Computed values

V2Au3 (P4/nmm), In-for-Au substitution (In_Au) (site 2 of 3), on 1 of 24 sublattice sites / MACE-MPA-0 (machine-learned potential) (remark: not the ground state) / substitution energy 0.43 eV
ordered ZnS0.125Se0.875 (R3m), neutral Zn vacancy (V_Zn) (site 8 of 8), cell size N_atoms = 48 / r2SCAN / average displacement of first-nearest-neighbor atoms away from the defect site -0.079 Å / max. displacement of host atoms 0.097 Å
Mg3Ag3Zn2 (Immm), (100) surface, 8.3 Å film / PBEsol (remark: doubtful) / near-Fermi-level density of states (DOS, window half-width ≈ 0.2 eV) 0.273 states/eV per atom
NaGaGeS4 (I-4), B-for-Ge substitution (B_Ge), on 1 of 4 sublattice sites / r²SCAN+rVV10 / total spin magnetic moment of the cell 1 μ_B / largest local spin magnetic moment μ_spin 0.114 μ_B
K3NaH4 (Pm-3m) / PBEsol / ρ 1.501 g/cm³ / mean distance to the closest neighbouring atom 2.713 Å / lattice parameter along the a axis 5.425 Å / avg. distance from K to its 6 NNs 2.713 Å / avg. distance from Na to its 6 NNs 2.713 Å
strontium orthogermanate (P2_1/m) / HSE06 / calculated width of the largest electronic gap close to E_F 5.356 eV / calculated E_gap (HOMO-LUMO) 5.356 eV
ThNAt (P4/nmm) / rVV10 / formation enthalpy -1.83 eV/atom
BaPtAuBiSb (P2_1/m), (1 0 0) surface, 9.8 Å slab / HSE06 (remark: doubtful: it includes the strain energy of another functional's geometry) / surface energy 0.55 J/m^2
Al8NP7 (P-4m2), neutral Al vacancy (V_Al) (next to 4 P), cell size N_atoms = 64 / PBEsol / calculated width of the largest electronic gap close to E_F 0.418 eV / calculated E_gap (HOMO-LUMO) 0.000 eV
ordered GaSe0.5S0.5 (P2/m), sheet, 1 ML / rVV10 / EA 4.37 eV
Ba6RhSb2 (P31m), neutral Ba vacancy (V_Ba) (11-fold site), cell size N_atoms = 27 / rev-vdW-DF2 (remark: doubtful: a label or description may not fit the structure that was computed) / near-Fermi-level density of states (DOS, window half-width ≈ 0.4 eV) 0.756 states/eV per atom
Hf2NiC (Cmcm), (0 0 1) surface, 8.4 Å slab / vdW-DF3-opt2 (remark: doubtful: it includes the strain energy of another functional's geometry) / surface energy 2.79 J/m^2
Cd4GeSe6 (Cc), Sb-for-Se substitution (Sb_Se) (site 1 of 6), on 1 of 24 sublattice sites / r²SCAN+rVV10 (remark: doubtful) / calculated width of the largest electronic gap close to E_F 0.281 eV; vs experiment: undoped Cd4GeSe6 (Cc): band gap = 1.77 eV (single crystal, direct, photocurrent quantum yield spectra)
TiCoSi (P-62m) / PBEsol / lattice parameter along the a axis 5.955 Å / lattice parameter c 3.682 Å
nickel(II) pyrovanadate (C2/m) / HSE12 / net spin moment 0.36 μ_B/atom
PtAu3 (I4/mmm), (1 0 0) surface, 4.1 Å slab / LDA (remark: doubtful: it includes the strain energy of another functional's geometry) / surface energy 1.92 J/m^2
TaPt (P4/mmm), (110) surface, 17.8 Å film / r²SCAN+SOC / surface energy 2.77 J/m^2
KO3Br (R3m), (11-20) surface, 8.9 Å slab / LDA / EA 3.31 eV
MgTi5Ni6 (C2/m), Ag substituting for Ti (site 2 of 3), 1 in 10 / r2SCAN / lattice parameter along the a axis 7.339 Å / b-axis length 12.66 Å / lattice parameter c 4.234 Å / mean dopant–neighbour distance over the 8 closest atoms 2.798 Å / volumetric strain based on volume per atom -0.845 %
GaAlSTe2 (Cc) / PET-OMAD-S (machine-learned potential) / formation enthalpy -0.49 eV/atom
MnAl2Ge, (001) film, about 8 Å thick (on the ordered crystal's own axes) / HSE06 (remark: doubtful) / spin polarization near the Fermi level 7.47 %
SrPb2Se3 (Immm) / PBEsol / K_0 51 GPa
Mg15Y (P-6m2), Zn-for-Mg substitution (Zn_Mg) (site 5 of 5), on 1 of 30 sublattice sites / MS-PBEl / near-Fermi-level density of states (DOS, window half-width ≈ 0.4 eV) 0.456 states/eV per atom
Ru3Ga2Al, (010) film, slab thickness ca. 13 Å, Miller indices {110} in the underlying cubic lattice, Ge substitution at the outermost Ga positions / HSE06 / electron work function 4.64 eV
Ta2WMo8 (C2/m) / SG4 / calculated bandgap 0.00 eV
SnSi11 (P31m), neutral Si vacancy (V_Si) (site 5 of 5), 36-atom simulation cell, Si-rich chemical potentials / PBEsol (remark: doubtful) / defect formation enthalpy ΔH_f 3.26 eV
Nb4V2Mo3 (P-3m1) / HSE06 (remark: doubtful: it includes the strain energy of another functional's geometry) / formation enthalpy -0.05 eV/atom
In4Te3S (Fmm2) / PET-MAD-S 1.6 (machine-learned potential) (remark: doubtful: the cell and its end members may not have kept one structure) / ΔE_mix vs. I4/mcm InTe and I4/mcm InS 17.14 meV per atom
NiTcBr6 (P-31m), neutral Br interstitial (Br_i), cell size N_atoms = 24 / MS-B86bl / total spin magnetic moment of the cell 2 μ_B
YCuSi3 (P2/m) / r2SCAN / near-Fermi-level density of states (DOS, window half-width ≈ 0.2 eV) 0.183 states/eV per atom
Ge10SiC (Cm), neutral Si interstitial (Si_i), cell size N_atoms = 36 / r²SCAN+rVV10 / near-Fermi-level density of states (DOS, window half-width ≈ 0.4 eV) 0.059 states/eV per atom
Ga2BAs3 (I-4m2), (100) surface, 3.8 Å film / r²SCAN+D3(BJ) / calculated lowest direct band-gap energy E_dir 1.418 eV